Computed values

PBEsol run on Si: the Si(001) surface with 1 N and 1 H added, and 3 Si removed, structure 4d7c86 finished: energy from the start = -1.17 eV
PBEsol run on GaN: GaN with 1 C, 1 Mg and 1 H added, and 2 Ga removed, in charge state +1, structure b24414 finished: energy from the start = -1.33 eV
PBEsol run on SiO2: α-quartz with 2 O added, structure 9a8b66 finished: energy from the start = -3.15 eV
r2SCAN meta-GGA run on HfO2: polar orthorhombic HfO2 with 1 La, 1 O, 1 Y and 2 H added, and 2 Hf removed, in charge state −2, structure 2a4e86 finished: energy from the start = -0.79 eV
PBEsol run on 4H-SiC with the addition of 1 C and 1 N and the removal of 2 Si (structure 046237) finished: energy from the start = -7.41 eV
PBEsol run on AlN: AlN with 1 Ge added, and 1 Al and 2 N removed, in charge state −1, structure 6c3cfd finished: energy from the start = -1.67 eV
PBEsol run on Al2O3: α-Al2O3 with 1 O and 4 H added, in charge state +2, structure 4dca7e finished: energy from the start = -2.28 eV
PBEsol run on defective m-ZrO2 (Δn_Nb = +1, Δn_O = −1, Δn_Zr = −1, q = +1, config. 949988) finished: energy from the start = -0.38 eV
PBEsol run on Cu: the Cu(111) surface with 2 C and 2 O added, and 1 Cu removed, structure 09bccd finished: energy from the start = -2.23 eV